Crystal  Space group  Functional  Enthalpy of mixing ΔH_mix from the Cmc21 end members Ga₂AlP₃ and Ga₂AlAs₃ [meV/atom]
Ga₂AlAs₂P  No. 8  GFN1-xTB (tight binding)  -20.02